Calculations on the reaction cyclo[CCHCHCHCH]* → cyclo[CCCHCHCH]* + H* on Si-terminated PtSi(011) (axes b < a < c) precovered with 12.7 Pt per nm² (1.58 nm² of surface per periodic cell) with rev-vdW-DF2 (remark: the layer has a lower arrangement that the search missed; the surface itself rearranges; counts from the reactant's rearranged layer; the top may be too high, as its layer is in a higher form than the reactant's; the layer is metastable) yield a C-H distance in the transition state (breaking bond) of 1.62 Å, a magnitude of the transition state's imaginary frequency (rigid slab) of 844 cm-1, a net Bader charge on the adsorbate in the transition state of -0.26 e and a zero-point correction to the forward barrier of -0.15 eV.

With transition-state theory with Eckart tunneling on ωB97M-V//ωB97X-D3(BJ), we obtain for the gas-phase silylation TaH3Cp2 + Si2H6 → TaH2(SiH3)Cp2 + SiH4 (remark: not checked against measurements) a log10 of the rate constant in cm³ molecule⁻¹ s⁻¹ (100 °C, high-pressure limit) of -40.9, a log10 of the rate constant in cm³ molecule⁻¹ s⁻¹ (200 °C, high-pressure limit) of -35.4, a log10 of the rate constant in cm³ molecule⁻¹ s⁻¹ (300 °C, high-pressure limit) of -31.8 and a log10 of the rate constant in cm³ molecule⁻¹ s⁻¹ (400 °C, high-pressure limit) of -29.2.

With TASK, we obtain for the oxygen vacancy with an added hydrogen atom near the interface of amorphous Al$_{2}$O$_{3}$ deposited on β-Ga$_{2}$O$_{3}$($\bar{2}$01) (at a depth of 0.7 Å in amorphous Al$_{2}$O$_{3}$ from interface 2) (remark: one site in one model; the passivant doesn't stay bonded at the defect; its depth differs with its charge; the same calculation in HSE06 missed its lab check) a transition level above valence band of β-Ga2O3 (+3/+1) of 2.62 eV.

Calculations on a P vacancy near the interface of pseudomorphic In0.5Ga0.5P on GaAs(001) (0.7 Å into the In0.5Ga0.5P from interface 1, at a site bonded to 3 Ga + 1 In) with HSE06 (remark: one site in one model; this method missed its lab check) yield an effective correlation energy U (charge +2) of -0.37 eV and an effective correlation energy U (charge +1) of 1.13 eV.

With HSE06, we obtain for Tc on Al's site in wurtzite AlN (P63mc) (net spin 0 μB at charge 0 and 1 μB at charge -1, in a metastable form at charge -1) (remark: such energies were too low in their lab check) a vertical emission energy if radiative (electron capture at charge 0) of 0.54 eV, a vertical photoionization energy (electron release from charge -1) of 2.07 eV, a vertical emission energy if radiative (hole capture at charge -1) of 3.52 eV and a vertical photoionization energy (hole release from charge 0) of 5.05 eV.

Calculations on the electron-induced gas-phase heterolytic cleavage of BH$_{2}$(NiPr$_{2}$) to BH$_{2}$⁻ and NiPr$_{2}$⁺ with rearrangement of the cation with CCSD(T)//ωB97X-D3(BJ) (remark: not checked against measurements; a ground state's spin is unsure) yield a thermochemical threshold energy at 0 K of 10.01 eV.

Calculations on interstitial H at the (110) twin boundary in monoclinic HfO2 (charge +1, GB area of 1.15 nm² per solute atom) with HSE06 (remark: not checked against measurements; no finite-size charge correction) yield a segregation energy from an interstitial site in bulk HfO2 (negative if bound) (most stable site) of -0.26 eV.

With HSE06 on r2SCAN geometries, we obtain for an In atom (bonded to 5 O; 3.23 Å from the defect) at an O vacancy (charge +2; the missing O was bonded to 1 In, 1 Ga and 1 Zn; nearest metals Zn at 2.3 Å, In at 2.4 Å, Ga at 2.6 Å, In at 3.0 Å and In at 3.2 Å) in amorphous In-Ga-Zn oxide (In:Ga:Zn = 2:3:1) (remark: such values missed their lab check, which had only other elements; a learned potential made the glass; includes a lasting rearrangement of the glass) a quadrupole coupling C_Q of ¹¹⁵In of 201 MHz.

Calculations on Ga diffusion along the Σ11 [1$\bar{1}$0] symmetric tilt boundary with a (113) boundary plane in fcc Ir with PBEsol (remark: the same calculation in r2SCAN missed its lab check) yield an activation energy including any defect formation (along [1-10]) of 2.85 eV, an activation energy including any defect formation (along [33-2]) of 4.03 eV, an activation energy in the easiest direction minus the bulk's of -1.44 eV and an activation energy in the easiest direction minus the bulk's, plus the segregation energy of -1.80 eV.

Calculations on an ordered monolayer of the carboxylic acid C13H26O2 (R-COOH → RCOO* + ½ H2, R = dodecyl) on bare CoSi2(111), ending in a Si-Co-Si trilayer (2-molecule cell, 5.47 molecules/nm²) with BEEF-vdW on rev-vdW-DF2 geometries (remark: not checked against measurements) yield a work function of the uncoated surface of 5.36 eV.

Calculations on a short-circuited TiN(111)/Al$_{0.67}$Sc$_{0.33}$N(0001)/TiN(111) capacitor with a wurtzite film and Ti-terminated electrodes (8 cation planes thick, ordered alloy with zigzag chains of the rarer cation, rock-salt TiN strained to fit the film, single domain, with Si in place of all the outermost cations at its top interface, polarized toward the top interface, planes counted from the interface that the polarization points away from) with r2SCAN+rVV10 (remark: not checked against measurements; the electrode is strained by up to 5.6%) yield a mean cation Bader charge in cation plane 7 of 2.25 e and a mean cation Bader charge in cation plane 8 of 1.16 e.

With r2SCAN, we obtain for an O atom (bonded to 3 Ga; 3.09 Å from the defect) at an O vacancy (charge +2; the missing O was bonded to 3 Ga; nearest metals Ga at 2.1 Å, Ga at 2.5 Å, Ga at 2.8 Å, Ga at 3.1 Å and Ga at 3.2 Å) in amorphous In-Ga mixed oxide with a molar In-to-Ga ratio of 1:5 (remark: not checked against measurements; a learned potential made the glass; without the cell's charged background, about 0.2 eV higher per unit of positive charge; with the core hole its sign may differ) an initial-state O 1s binding-energy shift (relative to its element's mean in the defect-free film) of 0.12 eV and an initial-state O 1s binding-energy shift (relative to the same atom without the defect) of 0.24 eV.

With r2SCAN, we obtain for a normally bonded Si-N pair near the polar-face 4H-SiC/nitrided SiO$_{2}$ interface (0.3 Å into the amorphous SiO2 from interface 1, the Si face, (0001), of 4H-SiC against nitrided SiO2, total charge 0, reaction: among the atoms of Si-N + HCl, a step that breaks Si-C and Cl-H and forms Si-Cl, Si-C and N-H) (remark: one path at one site in one model; the reactants have a lower arrangement; not checked against measurements) an energy of the initial state relative to the neutral site alone and HCl in the gas of 1.88 eV.

Calculations on a 4-atom Zn cluster on α-cristobalite SiO2(101) with 4.9 single silanols per nm² (unreacted with the surface) with rev-vdW-DF2 (remark: the same calculation in r2SCAN+rVV10 missed its lab check; the flat form isn't level) yield an energy of the heaped or upright form less the flat-lying form of -0.28 eV.

Calculations on a complex of a Bi substitutional and a vacancy (Bi$_{Ge}$–Va$_{Ge}$) in diamond-cubic germanium (Fd$\bar{3}$m, No. 227) (at the measured lattice, charge -2, spin 1/2, about Cs symmetry, nucleus: Ge with 4 Ge at 2.45 to 2.46 Å, 4.26 Å from the atom with the most spin, mean of 2 alike) with HSE06 (remark: probably depends on the cell's size; sensitive to the k-mesh) yield a net spin on the atom (in its Voronoi cell) of 0.018 electrons, a net s spin on the atom (in its PAW sphere) of 0.001 electrons and a net p spin on the atom (in its PAW sphere) of 0.010 electrons.

With RPBE + harmonic transition-state theory on rescaled rev-vdW-DF2 geometries and vibrations, we obtain for outward hopping of B atoms at the RhAl(110) surface with Al/Rh termination (1.3 × 10¹⁴ B atoms/cm², migration from the most favorable site 2.15–4.3 Å deep to the most favorable one no deeper than 2.15 Å) (remark: not checked against measurements) a log10 of the rate constant in s⁻¹ (200 °C) of 7.4, a log10 of the rate constant in s⁻¹ (300 °C) of 8.4 and a log10 of the rate constant in s⁻¹ (400 °C) of 9.1.